Calculated properties

According to PET-OMat-S (machine-learned potential), ZnHgSeTe (Pmm2) has a formation energy of -0.36 eV/atom. At the PBEsol level, intermetallic Pd3Au (Cmmm, No. 65) shows a lattice constant a of 5.561 Å, a lattice constant b of 7.846 Å, a lattice constant c of 2.775 Å, a density of 14.16 g/cm³ and a mean distance to the nearest neighbour of 2.775 Å. At the PBEsol level, intermetallic ZrPtAl (P-62m, No. 189) (-3% axial strain along [1-100] at fixed cross-section) (remark: doubtful: the average over energy may be far from the value at the Fermi level itself, and can even change the other way) shows a density of states within about 0.2 eV of the Fermi level of 0.614 states/eV per atom. At the r2SCAN level, Mg2AlBiO6 (magnesium aluminum bismuth oxide) (R3, No. 146) (+0.8% isotropic strain within the (0001) plane) (remark: doubtful) shows a hole mass (harmonic mean over directions) of 2.189 m_e.